At the PBEsol level, the PdNiSn(010) surface (P21/m, monoclinic) (slab thickness = 9.4 Å) shows a surface energy of 1.57 J/m².
At the PBEsol+DMFT level, NbRh (P4/mmm, tetragonal) shows a largest lasting moment of a d shell in the paramagnet of 0.097 μB and a largest instantaneous moment of a d shell of 1.727 μB.
At the HISS level, ZnInPS (R3m, rhombohedral) shows a computed band gap of 2.07 eV.
At the LDA level, Cu4Mg2SiGeS8 (Amm2, orthorhombic) shows a computed band gap of 1.20 eV.
At the vdW-DF level, the Pt5Ni4(001) surface (C2/m, monoclinic) (slab thickness = 7.6 Å) shows a density of states within about 0.2 eV of the Fermi level of 1.637 states/eV per atom, a spin polarisation near the Fermi level of -40.87 % and a largest spin moment on one atom of 0.753 μB.
According to r2SCAN+D4, the tetragonal MgF2(101) surface (slab thickness = 12.8 Å) has an ionization potential of 8.81 eV.
At the HSE06 level, Y2NiPd7P4 (C2/m, monoclinic) (distant pair) shows a density of states within about 0.4 eV of the Fermi level of 0.297 states/eV per atom.
At the HSE06 level, a (110) film of Zr4FeAg (about 9 Å thick, with Hf for the outermost Zr) shows a work function of 3.28 eV.
At the HSE06 level, a substitutional Ca impurity at the La site (next to 4 Fe and 10 Sn) in La3Fe2Sn7 (P2/m, monoclinic) (1 in every 6 substituted) shows a density of states within about 0.4 eV of the Fermi level of 0.408 states/eV per atom, a spin polarisation near the Fermi level of -30.99 %, a net spin moment of the cell of 9.591 μB and a largest spin moment on one atom of 2.731 μB.
At the MACE-MPA-0 (machine-learned potential) level, ordered Ta0.125Nb0.875 (I4/mmm, tetragonal) (remark: without LO-TO splitting) shows a top optical phonon of 208 cm⁻¹.
At the HSE06 level, the In5GaSb6(100) surface (C2, monoclinic) (slab thickness = 6.8 Å) (remark: doubtful: it includes the strain energy of another functional's geometry) shows a surface energy of 0.46 J/m².
At the PBEsol level, the In6Ga2Bi(100) surface (C2/m, monoclinic) (slab thickness = 9.6 Å) shows a work function of 3.94 eV.
According to r2SCAN, the Ti4GaGeN2(11-20) surface (P-6m2, hexagonal) (slab thickness = 6.0 Å) has a surface energy of 2.06 J/m².
According to MS0, the (10-10) surface of Mg3Y2Au4 (P-3m1) (4.1 Å film) has a density of states within about 0.2 eV of the Fermi level of 0.545 states/eV per atom.
At the HSE06 level, the (11-20) surface of Ca4Ag2ZnGa (R-3m) (12.8 Å film) shows a work function of 3.09 eV.
According to r2SCAN, the L12 PuPd3(111) surface (slab thickness = 7.0 Å) has a work function of 4.14 eV.
At the r2SCAN level, the Sc3Co2Pd(110) surface (P4/mmm, tetragonal) (slab thickness = 6.7 Å) (remark: doubtful) shows a density of states within about 0.2 eV of the Fermi level of 0.600 states/eV per atom.
At the r2SCAN+rVV10+SOC level, the MgZn2Te3(110) surface (C2221, orthorhombic) (slab thickness = 11.8 Å) (remark: doubtful: it includes the strain energy of another functional's geometry) shows a surface energy of 0.55 J/m².
At the r2SCAN level, Mo2Si3C5 (Imm2, orthorhombic) shows a density of states within about 0.4 eV of the Fermi level of 0.302 states/eV per atom.
According to PBEsol, Y3NpH8 (Pm-3m, cubic) (remark: not the ground state) has an energy of formation of -0.60 eV per atom.
According to MEAM (force field), the Co(0001) surface (P6/mmm, hexagonal) (slab thickness = 8.0 Å) has a surface energy of 1.88 J/m². Experimentally, Co (Fm-3m) has a mean surface energy of 2.282 J/m² (high temperature, near melting point).
At the LDA level, La4Co2PdAuC2 (I4/mmm, tetragonal) (remark: doubtful: it includes the strain energy of another functional's geometry) shows an energy of formation of -0.39 eV per atom.
According to PBEsol, InGaS2 (C2/c) has a bulk modulus of 24 GPa.
At the HSE06 level, a 2D sheet of ordered W0.5Mo0.5O3 (Pm, monoclinic) (1L) (remark: doubtful) shows an ionization potential of 9.25 eV.
According to r2SCAN, Y2Ni2Sn (Immm, orthorhombic) has a computed band gap of 0.00 eV.
According to r2SCAN, the Bi3AsTe3(010) surface (P21/m, monoclinic) (slab thickness = 8.6 Å) has an ionization potential of 4.77 eV.
According to HSE06, the ordered AgCl0.5Br0.5(010) surface (Fmm2, orthorhombic) (slab thickness = 11.8 Å) has a computed band gap of 3.14 eV.
At the LAK level, a substitutional Ge impurity at the W site in tetragonal BaWO4 (doped with 25% germanium) shows a net spin moment of the cell of 2 μB and a largest spin moment on one atom of 0.570 μB.
At the r2SCAN level, the (110) surface of HfTa2Mn3 (P4/mmm) (6.5 Å film) shows a work function of 4.58 eV.
At the LDA level, a substitutional Si impurity at the Al site (site 3 of 4) in Ca3YAl8 (P3m1, trigonal) (1 in every 24 substituted) (remark: doubtful: it includes the strain energy of another functional's geometry) shows a substitution energy of -0.07 eV.
According to MGGAC, Ta3Co (Pm-3n, cubic) has a density of states within about 0.4 eV of the Fermi level of 0.671 states/eV per atom.
According to PBEsol, a neutral vacancy on the Na sublattice (11-fold site) in CsNa2Bi (P-3m1, trigonal) (periodic cell with 32 atoms) has a density of states within about 0.4 eV of the Fermi level of 0.734 states/eV per atom.